crystal & symmetry & theory & largest eigenvalue of κ_lat (r2SCAN, phonon BTE, T = 300 K) [W m⁻¹ K⁻¹] \\
\hline
HfCuRbTe3 & P2_1/m, monoclinic & r2SCAN & 0.75 \\